r2SCAN gives SrRh2GeP [I4mm, No. 107] a DOS at EF of 0.39 per eV per atom.

r2SCAN gives YB12 [Fm-3m, No. 225] a DOS at EF of 0.074 per eV per atom.

r2SCAN gives Ti5Sn3 [P63/mcm] a DOS at EF of 0.67 per eV per atom.

r2SCAN predicts that SrMg3Au [P21/m] has a DOS at EF of 0.52 per eV per atom.

r2SCAN gives Ti4AuC2 [Cmcm] a DOS at EF of 0.50 per eV per atom.

r2SCAN predicts that Nb12PdGa3 [Pmmm, No. 47] has a DOS at EF of 1.29 per eV per atom.

r2SCAN gives CaAu8Zn4 [I4/mmm, No. 139] a DOS at EF of 0.27 per eV per atom.

r2SCAN gives La2MgIr4As3 [P-4m2, No. 115] a DOS at EF of 0.34 per eV per atom.